{"formula": "Ru(0001), with a quarter layer of O in hcp hollows (2×2)", "case": "F atom (in F3S; bonded to S; one of 3 alike) of reacted SF4 (split into F3S (on Ru) and F (on Ru)), coverage 0.99 per nm²", "xc": "r2SCAN+rVV10", "remark": "other products may be lower", "interatomic distance between bonded F and S atoms [angstrom]": 1.59, "vertical distance above the highest heavy atom of the adsorbate-free surface [angstrom]": 1.9}
{"formula": "bare Rh(111)", "case": "F atom (in F3S; bonded to S; one of 3 alike) of reacted SF6 (split into F3S (on Rh) and 3 × F (on Rh)), coverage 1.01 per nm²", "xc": "r2SCAN+rVV10", "remark": "other products may be lower", "interatomic distance between bonded F and S atoms [angstrom]": 1.59, "vertical distance above the highest heavy atom of the adsorbate-free surface [angstrom]": 3.0}